Cs2AgIrCl6 (space group P-3m1) by M06-HF → calculated smallest direct gap 9.845 eV
BaCaSb (space group P4/nmm, tetragonal) by HSE06 hybrid DFT → calculated VBM–CBM gap 0.0 eV
In3AlP2As2 (space group Amm2, orthorhombic), uniaxial strain ε = +1.5% along [001] by optPBE-vdW (remark: without LO-TO splitting) → highest optical phonon frequency at Γ 343 1/cm
wurtzite InSb (space group P63mc) by r2SCAN+D3(BJ) (remark: doubtful: the gap is so narrow that the bands may be crossed or inverted) → calculated VBM–CBM gap 0.1 eV [measured: InSb (zincblende, F-43m): band gap 0.18 eV (298 K)]
CaPdAuGa (space group R3m, rhombohedral) by DFT (PBEsol) → formation energy per atom -0.6 eV per atom
TiNb2MoN4 (space group P3m1, trigonal) by r2SCAN meta-GGA → lowest zone-center optical phonon frequency (negative if imaginary) 132.4 1/cm
MoWO5 (space group Amm2, orthorhombic) by r2SCAN meta-GGA → D(E) averaged from about 0.2 eV below to about 0.2 eV above E_F 0.306 states/eV per atom
PdPt2Bi2 (space group R-3m) by HISS → atomic volume 21 Å3/atom
RuPt2AgAl2 (space group P-4m2, tetragonal) by PET-MAD-S 1.6 (machine-learned potential) → formation energy per atom -0.2 eV per atom
Hf2ZrGa3 (space group Cmmm, orthorhombic), (001)-plane biaxial strain: +2.25% by rMS-RPBEl → D(E) averaged from about 0.2 eV below to about 0.2 eV above E_F 0.722 states/eV per atom, total energy per atom referenced to zero strain 12.33 meV per atom, mean in-plane stress (negative in compression) 4.553 GPa
Sr2LaHfO6 (space group C2/m) by r2SCAN meta-GGA → mass density 6.223 g/cc, mean distance to the closest neighbouring atom 2.194 angstrom, lattice parameter a 10.37 angstrom, unit-cell parameter b 6.028 angstrom, cell length c 6.046 angstrom, conventional-cell β 123.8 degrees
Sr2PdGa3 (space group Pmm2, orthorhombic) by DFT (PBEsol) (remark: doubtful: it relaxed to a cell whose proportions differ from the given one's by over 8%) → room-temperature resistivity 35 μΩ·cm